Compound; System; Functional; Remark; Vertical level above valence band of amorphous La2O3 (charge -1 to -2) [eV]; Relaxation energy after the vertical transition (charge -1 to -2) [eV]; Vertical level above valence band of amorphous La2O3 (charge -2 to -1) [eV]; Relaxation energy after the vertical transition (charge -2 to -1) [eV]; Mass-weighted displacement ΔQ between the charge states (-1/-2) [amu^½ Å]
V_O near the a-La₂O₃/a-SiO₂ interface; interface 2, depth 4.0 Å into a-La₂O₃, 4 lanthanum neighbors; HSE06; "one site in one model; the glass itself may hold the carrier; not converged with the cell's size; this method missed its lab check"; 5.05; 0.57; 3.89; 0.59; 3.5